CaZnSb₂ in I4/mmm, tetragonal / r2SCAN+rVV10, from the optical spectrum / plasma energy of the free electrons 3.90 eV
Cs₄Te₂Cl₃ in I4/mmm, tetragonal / r2SCAN+rVV10, from the optical spectrum / plasma energy of the free electrons 3.94 eV
Au₂Sb₄Te₃ in P-3m1, trigonal, wavelength: 633, thickness: 10 / PBEsol, from the optical spectrum / plasma energy of the free electrons 6.23 eV
MgN₆ (magnesium diazide) in P6₃/m, hexagonal, wavelength: 800, thickness: 10 / PBEsol, from the optical spectrum / plasma energy of the free electrons 2.19 eV
KNa2Ni2N2 in Immm / r2SCAN+rVV10, from the optical spectrum / plasma energy of the free electrons 4.50 eV
YGeTe₄ in P4/nmm, tetragonal / r2SCAN+D4, from the optical spectrum / plasma energy of the free electrons 4.80 eV
Ba₂HfNbO₆ in P4/mmm, tetragonal / r2SCAN+rVV10, from the optical spectrum / plasma energy of the free electrons 2.54 eV
Ca2AgO3 in Immm / r2SCAN+rVV10, from the optical spectrum / plasma energy of the free electrons 2.92 eV
Zr₃Se₄ in Cmmm, orthorhombic / r2SCAN, from the optical spectrum / plasma energy of the free electrons 4.58 eV
Ba₂HgGe₂ in Cmmm, orthorhombic / r2SCAN, from the optical spectrum / plasma energy of the free electrons 3.50 eV
LiCaAl₄ in F-43m, cubic / r2SCAN, from the optical spectrum / plasma energy of the free electrons 6.59 eV
Nb₂Ga₇C in R-3m, rhombohedral / r2SCAN, from the optical spectrum / plasma energy of the free electrons 6.19 eV
SrPtP in P-6m2, wavelength: 633, thickness: 10 / r2SCAN, from the optical spectrum / plasma energy of the free electrons 5.11 eV
MoAlB MAB phase in Cmcm, wavelength: 250, thickness: 10 / PBEsol, from the optical spectrum / plasma energy of the free electrons 3.17 eV
NbIrB3 in Cmcm / r2SCAN, from the optical spectrum / plasma energy of the free electrons 4.49 eV
Pt₃Al₅Si in C2/c, monoclinic / r2SCAN, from the optical spectrum / plasma energy of the free electrons 5.87 eV
Hf₅CN₄ in R-3m, rhombohedral / r2SCAN, from the optical spectrum / plasma energy of the free electrons 7.56 eV
MgAuIn in Pnma / r2SCAN, from the optical spectrum / plasma energy of the free electrons 5.76 eV
CaZn in Pm-3m / r2SCAN, from the optical spectrum / plasma energy of the free electrons 6.32 eV
Sc3ZnC in Pm-3m, wavelength: 633, thickness: 10 / r2SCAN, from the optical spectrum / plasma energy of the free electrons 2.36 eV
Y₂Pt₂In in P4/mbm, tetragonal / r2SCAN, from the optical spectrum / plasma energy of the free electrons 4.38 eV
Y₂MgCu₂ in P4/mbm, tetragonal / r2SCAN, from the optical spectrum / plasma energy of the free electrons 3.97 eV
YPd2Bi in Fm-3m / r2SCAN, from the optical spectrum / plasma energy of the free electrons 3.39 eV
RbPt₂B₂ in C2/m, monoclinic / r2SCAN, from the optical spectrum / plasma energy of the free electrons 3.38 eV
RbCo₂As₂ in I4/mmm, tetragonal / r2SCAN, from the optical spectrum / plasma energy of the free electrons 3.08 eV
TaNbC2 in R-3m / r2SCAN, from the optical spectrum / plasma energy of the free electrons 7.29 eV
LiMgIn₄ in P4/mmm, tetragonal / r2SCAN, from the optical spectrum / plasma energy of the free electrons 7.72 eV
YPt₂B in P6₂22, hexagonal / r2SCAN, from the optical spectrum / plasma energy of the free electrons 1.64 eV
CaLu₂C₆ in I4/mmm, tetragonal / r2SCAN, from the optical spectrum / plasma energy of the free electrons 5.15 eV
In₄NbMoS₄ in P-6m2, hexagonal / r2SCAN, from the optical spectrum / plasma energy of the free electrons 5.60 eV
TiTeSe in P-3m1, trigonal / r2SCAN, from the optical spectrum / plasma energy of the free electrons 2.27 eV
LiRuGa₂ in Fm-3m, cubic / r2SCAN, from the optical spectrum / plasma energy of the free electrons 6.72 eV